Simulation summary

Nb2MnPt3 (Cmmm)
functional: r²SCAN
states at the Fermi level: 0.58 per eV per atom

Ba2NbO4 (Pnma, orthorhombic)
functional: r²SCAN
field gradient Vzz (Nb): -15.5 ×10²¹ V/m²
field gradient's asymmetry (Nb): 0.52
quadrupole coupling size (Nb): 120 MHz
highest NQR line (Nb): 19.5 MHz

Mg6AgIn2 (C2/m, monoclinic)
functional: r²SCAN
permittivity at 633 nm (ε1): -32
permittivity at 633 nm (ε2): 19

Ca6As2N (P21/c)
functional: r2SCAN+rVV10
mean Bader basin volume (Ca): 17.5 Å³
mean Bader basin volume (As): 46.4 Å³
mean Bader basin volume (N): 20.9 Å³

YScS (P3m1)
functional: r²SCAN
interband ε2 (3 eV): 8.0
interband ε2 (5 eV): 6.1

Zr2MnAg (P4/mmm)
functional: r²SCAN
permittivity at 633 nm (ε1): -8.1
permittivity at 633 nm (ε2): 25

TlRa2LaCu2O7 (Pmm2, orthorhombic)
functional: r²SCAN
hole mass (along c): 0.38 m_e
hole mass (along a): 0.39 m_e

Y2Mn2Ni15 (R-3m, rhombohedral)
functional: r²SCAN
electrons per atom (filled shells, Y 4d): 2.3
band centre from the Fermi level (filled shells, Y 4d): -2.82 eV
electrons per atom (filled shells, Mn 3d): 5.6
band centre from the Fermi level (filled shells, Mn 3d): -2.91 eV
electrons per atom (filled shells, Ni 3d): 8.8
band centre from the Fermi level (filled shells, Ni 3d): -2.12 eV

Sr2IrB10 (Pbam, orthorhombic)
functional: r²SCAN
theoretical band gap: 0.00 eV

CuRh(SO4)2 (C2/m)
functional: HSE06
sizes of the largest moments within atomic spheres (Cu): 0.28 μB
sizes of the largest moments within atomic spheres (Rh): 0.26 μB

V6Mo5Pt (Immm, orthorhombic)
functional: r²SCAN
mean Bader charge (V): 0.77 e
mean Bader charge (Mo): -0.55 e
mean Bader charge (Pt): -1.87 e

Zr3Ni20B6 (Fm-3m)
functional: r²SCAN
unscreened plasma energy of free electrons: 2.55 eV
sunlight absorbed by an opaque piece: 42 %
daylight through a 10 nm film: 21 %
mean interband ε2 from 800 to 2500 nm: 40

Co3RhTe8 (C2/m, monoclinic)
functional: r2SCAN+rVV10
field gradient Vzz (Rh): 0.94 ×10²¹ V/m²
field gradient's asymmetry (Rh): 0.44

CaYNi4 (F-43m)
functional: r²SCAN
unscreened plasma energy of free electrons: 3.52 eV
lowest plasmon: 9.53 eV
plasmonic quality −ε1/ε2 at 633 nm: 0.41
sunlight absorbed by an opaque piece: 38 %
daylight through a 10 nm film: 29 %
mean interband ε2 from 800 to 2500 nm: 47

C11H13N5O5 (P1, triclinic)
functional: HSE06
theoretical band gap: 4.05 eV

Ti2Mn5AlB2 (P4/mbm, tetragonal)
functional: r²SCAN
electrons per atom (filled shells, B 2p): 2.8
band centre from the Fermi level (filled shells, B 2p): -3.79 eV

TaRhZn (P6_3/mmc, hexagonal)
functional: r²SCAN
reflectance (450 nm): 58 %
reflectance (550 nm): 59 %
reflectance (633 nm): 56 %
reflectance (650 nm): 56 %

C7H6BNO2 (P21/c)
functional: r2SCAN+SOC
valence spin splitting: 0.00 meV
valence spin splitting coefficient α: 0.00 eV Å
conduction spin splitting: 0.00 meV
conduction spin splitting coefficient α: 0.00 eV Å

KNa3Tl2I6 (C2/m)
functional: r2SCAN+rVV10
energy of formation: -1.25 eV per atom

TiPdGe (P6_3mc, hexagonal)
functional: r²SCAN
electrons per atom (filled shells, Ge 4p): 3.2
band centre from the Fermi level (filled shells, Ge 4p): -3.50 eV

NiSnTaO6 (P4_2nm, tetragonal)
functional: r2SCAN+U
mean spins with what they induce (Ni): 1 μB

C20H20CuF6N4P (I-4, tetragonal)
functional: r2SCAN+rVV10
mean electron mass: 5.30 electron masses

Sb8Te9 (R-3m, rhombohedral)
functional: r2SCAN+rVV10
bulk over shear modulus: 1.57
longitudinal sound speed: 3.09 km/s
transverse sound speed: 1.81 km/s
mean sound speed: 2.01 km/s
Debye temperature: 187 K
minimum lattice thermal conductivity: 0.37 W/(m K)

Ra2UPuO6 (Fm-3m, cubic)
functional: r2SCAN+U shifted to the HSE06 gap
direct absorption at 589 nm: 0.00 per μm
efficiency of an ideal solar cell 0.5 μm thick by direct absorption: 7.8 %